We ran MACE-MPA-0+D3(BJ) (machine-learned potential) on the (101̄1) surface of hexagonal Lu₂O₃ (slab thickness = 8.1 Å) and found that its surface formation energy is 1.28 J/m².
Experimentally, HfC (phase not stated) has a mean surface energy of 2.13 J/m² (1723 K, multiphase equilibrium). When the (001) surface of B1 HfC (slab thickness = 18.6 Å) is calculated with RPBE (remark: doubtful: it includes the strain energy of another functional's geometry), the surface formation energy is 1.63 J/m².
When the (100) surface of Si₃C₂Ge (I4̄m2) (slab thickness = 8.1 Å) is calculated with PET-OMAD-S (machine-learned potential), the surface formation energy is 1.40 J/m².
In experiments on SiO2 (phase not stated), the mean surface energy is 0.287 J/m² (surface free energy in vacuo). When the (110) surface of stishovite (SiO₂) (slab thickness = 5.9 Å) is calculated with MACE-MPA-0 (machine-learned potential), the surface formation energy is 0.76 J/m².
We ran DFT-LDA on the (100) surface of MoGeSi (Pmn2₁) (slab thickness = 5.0 Å) and found that its surface formation energy is 2.34 J/m².
When the (010) surface of HfTi (Cm) (6.1 Å film) is calculated with DFT (PBEsol), the surface formation energy is 2.01 J/m².
When the (100) surface of Pb₃SSe₂ (Immm) (slab thickness = 8.5 Å) is calculated with MACE-MPA-0 (machine-learned potential), the surface formation energy is 0.21 J/m².
We ran PW91 on the (100) surface of Pb₃S₂Se (C2/m) (slab thickness = 6.4 Å) (remark: doubtful: it includes the strain energy of another functional's geometry) and found that its surface formation energy is 0.49 J/m².
When the (11-20) surface of Ga3P2Sb (P3m1) (6.0 Å film) is calculated with DFT (PBE) (remark: doubtful: it includes the strain energy of another functional's geometry), the surface formation energy is 0.52 J/m².
When the (11-20) surface of NbSi3C4 (P3m1) (6.3 Å film) is calculated with MACE-MPA-0 (machine-learned potential), the surface formation energy is 2.10 J/m².
We ran CHGNet 0.3.0 (machine-learned potential) on the (110) surface of anatase HfO₂ (I4₁/amd) (slab thickness = 7.0 Å) and found that its surface formation energy is 1.55 J/m².
We ran DFT (PBEsol) on the (112̄0) surface of PbSnSe₂ (R3̄m) (slab thickness = 4.3 Å) and found that its surface formation energy is 0.25 J/m².
When the (112̄0) surface of Pb₂SeTe (R3̄m) (slab thickness = 4.4 Å) is calculated with CHGNet 0.3.0 (machine-learned potential), the surface formation energy is 0.14 J/m².
When the (11-20) surface of HfZrCN (R3m) (6.5 Å film) is calculated with DFT (PBEsol) (remark: doubtful: it includes the strain energy of another functional's geometry), the surface formation energy is 3.43 J/m².
When the (001) surface of PtPdTe₄ (P2₁/c) (slab thickness = 9.9 Å) is calculated with DFT (PBEsol), the surface formation energy is 0.45 J/m².
We ran SevenNet-0 (machine-learned potential) on the (100) surface of IrPtGe2 (Pmn21) (7.4 Å film) and found that its surface formation energy is 0.99 J/m².
We ran DFT (PBE) on the (110) surface of MnZnPd₂ (Pmmm) (slab thickness = 9.0 Å) and found that its surface formation energy is 1.23 J/m².
When the (100) surface of Ni₃Cu (I4/mmm) (slab thickness = 5.3 Å) is calculated with MEAM (force field), the surface formation energy is 1.74 J/m².
We ran PET-OMAD-S (machine-learned potential) on the (112̄0) surface of TiNbCN (P3m1) (slab thickness = 4.4 Å) and found that its surface formation energy is 2.47 J/m².
We ran r2SCAN+rVV10 on the (11-20) surface of MgSiN2 (R-3m) (8.5 Å film) (remark: doubtful: it includes the strain energy of another functional's geometry) and found that its surface formation energy is 2.51 J/m².
We ran revPBE on the (010) surface of Rh₂Sn (Pnma) (slab thickness = 4.2 Å) (remark: doubtful: it includes the strain energy of another functional's geometry) and found that its surface formation energy is 1.19 J/m².
When the (100) surface of In2NAs (Pmn21) (7.8 Å film) is calculated with DFT (PBEsol) (remark: doubtful: it includes the strain energy of another functional's geometry), the surface formation energy is 0.48 J/m².
When the (10-10) surface of Zr3Ru3VSi2 (P-62m) (11.5 Å film) is calculated with DFT (PBE), the surface formation energy is 2.55 J/m².
We ran rigid-ion Morse (force field) on the (110) surface of rock-salt NiO (slab thickness = 8.7 Å) and found that its surface formation energy is 2.07 J/m².